F-covered Ge(001)-2×1, reaction H2(g) + F* → H* + HF(g) (exchange with a surface group; the two bonds swap partners) at a surface Ge atom, 2.56 nm² simulation cell | rev-vdW-DF2//r²SCAN+rVV10 (remark: not checked against measurements) | activation energy from the adsorbed state 1.41 eV | apparent activation energy (TS relative to the separated reactants) 1.35 eV | reverse barrier height with respect to the products in their adsorbed state 1.66 eV | maximum uphill energy along the full pathway through desorption, from any state to any later one 1.41 eV
Ga2O3 in the amorphous phase, Ga atom (bonded to 4 O; 3.94 Å from the defect) at interstitial H (charge -1; as a hydroxyl; nearest metals Ga at 2.4 Å, Ga at 2.5 Å, Ga at 2.7 Å, Ga at 2.9 Å and Ga at 3.2 Å) | LAK on r²SCAN geometries (remark: such values missed their lab check; a learned potential made the glass; metals trap two of the electrons; includes a lasting rearrangement of the glass) | gallium-71 quadrupolar coupling C_Q 27.4 MHz
CHCHCO adsorbed on Ir(100) | rev-vdW-DF2 | minimum bond length from adsorbed-species carbon to surface iridium 2.04 Å | carbon–hydrogen bond length in the adsorbate 1.10 Å | longest C–C bond in the adsorbed species 1.53 Å | carbon–oxygen bond length in the adsorbate 1.22 Å
amorphous 1:3:2 indium-gallium-zinc oxide, Ga atom (bonded to 4 O; 3.49 Å from the defect) at an O vacancy holding one H (charge -1; as H on metal; the missing O was bonded to 2 Ga and 1 Zn; nearest metals Ga at 1.5 Å, Ga at 1.7 Å, Zn at 2.3 Å, Ga at 3.2 Å and Ga at 3.3 Å) | r²SCAN (remark: such values missed their lab check; a learned potential made the glass; metals trap two of the electrons, and in HSE06 such forms are almost never as stable as charge +1) | gallium-71 quadrupolar coupling C_Q -16.0 MHz | electric-field-gradient (EFG) asymmetry η 0.57
reaction cyclo[CCHCHCHCH]* → CHCHCHCHC* on Al/Cu-terminated η2-CuAl(001) (axes b < c < a) | rev-vdW-DF2 | r‡(C–C), breaking bond 2.24 Å | abs(ν_imag) at the TS, rigid slab 351 cm⁻¹ | net charge on the adsorbate at the saddle point (Bader partitioning) -2.25 e | change in forward activation energy on including zero-point energy -0.09 eV
tetragonal ordered Ge0.25Si0.75 (P-4m2, tetragonal), cerium-for-germanium substitution, ordered alloy | r²SCAN with HSE06 band edges (remark: a charge may not be stable; such peaks were too low in GaN; this method missed its lab check on levels) | peak photon energy emitted if hole capture by the 0 charge state is radiative 0.28 eV
clean silver (111) surface, ordered monolayer of the sulfonic acid C18H38O3S (R-SO3H → RSO3* + ½ H2, R = octadecyl), coverage 3.47 molecules nm⁻², 1 per surface cell | rev-vdW-DF2 (remark: this kind of calculation missed its lab check) | coating thickness t (highest atom of the surface before coating to highest atom of the monolayer, H ignored) 17.6 Å
polar orthorhombic (Pca2_1) Hf0.5Zr0.5O2, Gd on 6.25% of cation sites, Si on 3.12% of cation sites, compensating O vacancies on 1.56% of O sites, stress-free, Zr15Hf14Gd2SiO63 SQS supercell, one configuration | HSE | mean strain-clamped static permittivity, electronic plus ionic 23.6 | clamped static relative permittivity along a (long axis) 19.9 | constant-strain static dielectric constant, b-axis component 25.1 | κ along the polar axis c (static, fixed strain) 25.8
m-HfO2, Ca dopant on a Hf site next to Cu at an interstitial site (Ca_Hf–Cu_i), minimum-energy configuration at every charge state | HSE (remark: not checked against measurements) | variation in defect formation energy with Fermi level at the top of the valence band, charge state +1, isotropic volume change of -1.5% 229 meV | variation in defect formation energy with Fermi level at the top of the valence band, charge state +1, isotropic volume change of +1.5% -240 meV | strain-induced shift in formation energy under -2% in-plane biaxial strain on (001), q = +1, EF = E_VBM 435 meV | strain-induced shift in formation energy under +2% in-plane biaxial strain on (001), q = +1, EF = E_VBM -457 meV | formation energy relative to the unstrained crystal at -1% strain under [100] uniaxial stress, charge +1, Fermi energy at the valence band edge 116 meV | formation energy relative to the unstrained crystal at +1% strain under [100] uniaxial stress, charge +1, Fermi energy at the valence band edge -124 meV
InAl3P4 (indium aluminum phosphide) (P-43m, No. 215), C dopant on a P site (C_P), chemically ordered alloy | r²SCAN with HSE06 band edges (remark: this method missed its lab check) | highest thermodynamically stable charge state 0.00 e | lowest stable charge state -1 e
fluorinated m-ZrO2(-111), F areal density 18.0 × 10¹⁴ cm⁻², reaction Zr(dmae)* + F* + Hdmae(g) → Zr(dmae)2* + HF(g) (dmae = 2-dimethylaminoethoxide) at a top Zr atom (originally bonded to 6 F; already out on the surface, 6.4 Å from its lattice site), for a reconstructed variant of the surface, lateral cell area 1.33 nm² | RPBE//r²SCAN+rVV10 (remark: not checked against measurements; includes a rearrangement of the surface; the surface has many rebuilt forms, and lower ones may exist; the surface is metastable, as it has a lower form) | ligand uptake energy (negative = exothermic) 0.83 eV
MgZnO2 (Pmc21) with In on 6.25% of the Zn sites (1.3×10²¹ cm⁻³), ordered alloy, periodic array of neutral dopants, at the undoped r2SCAN lattice, no spin-orbit coupling | HSE06 on r²SCAN geometries (remark: this method missed its lab check) | theoretical Δ(EC − EV) of the pristine host with the same density n of jellium-compensated electrons -0.164 eV | upward shift of the absorption onset energy (pristine host, same electron density, uniform neutralising background) 0.994 eV | m*_opt (undoped host + jellium, same electron concentration) 0.473 m_0 | unscreened plasma energy Ep of the undoped host with an equal conduction-electron density on a uniform positive background 1.96 eV